First-principles data

| Formula | Method | Result |
|---|---|---|
| Im-3m K(110)/P21/c TaON(100) | r²SCAN+rVV10 | shortest nearest-neighbor distance across the interface 2.56 Å; interface dipole potential step ΔV -2.90 eV |
| Fm-3m Au(100)/Pca21 PtGeSe(010) | r²SCAN+rVV10 | shortest nearest-neighbor distance across the interface 2.50 Å; interface dipole potential step ΔV -0.178 eV |
| Im-3m Ta(100)/P4/nmm LaOCl(001), fit 2 | r²SCAN+rVV10 | shortest nearest-neighbor distance across the interface 2.56 Å; interface dipole potential step ΔV 0.740 eV |
| Pm-3m FeNi3(111)/P63/mmc LaSeF(0001) | r²SCAN+rVV10 | shortest nearest-neighbor distance across the interface 2.32 Å; interface dipole potential step ΔV 0.491 eV |
| Fm-3m Ca(110) on P63/m Nb3S4(10-10) | r²SCAN+rVV10 | shortest nearest-neighbor distance across the interface 2.59 Å |
| P4/nmm Bi2OS2(001)/R-3 Ba2BiSbO6(01-12) | r²SCAN+rVV10 | shortest nearest-neighbor distance across the interface 2.36 Å |
| P42/mnm MoO2(001)/I-4 BAsO4(100) | r²SCAN+rVV10 | shortest nearest-neighbor distance across the interface 1.69 Å; interface dipole potential step ΔV -3.25 eV |
| Fm-3m Cu(100)/P-3m1 Hf2N2S(01-11) | r²SCAN+rVV10 | shortest nearest-neighbor distance across the interface 2.07 Å; interface dipole potential step ΔV 0.478 eV |
| P6/mmm YSi2(11-20)/P63/mmc InSe(0001) | r²SCAN+rVV10 | shortest nearest-neighbor distance across the interface 3.07 Å; interface dipole potential step ΔV -0.313 eV |
| Fd-3m HfW2(111) on R-3m KNdTe2(0001) | r²SCAN+rVV10 | shortest nearest-neighbor distance across the interface 3.35 Å; interface dipole potential step ΔV 2.82 eV |
| Fm-3m NbN(100)/Fm-3m ThO2(110) | r²SCAN+rVV10 | shortest nearest-neighbor distance across the interface 1.98 Å; interface dipole potential step ΔV 1.51 eV |
| I4/mcm W2B(001)/P63/mmc Al5C3N(0001) | r²SCAN+rVV10 | shortest nearest-neighbor distance across the interface 2.28 Å; interface dipole potential step ΔV 2.01 eV |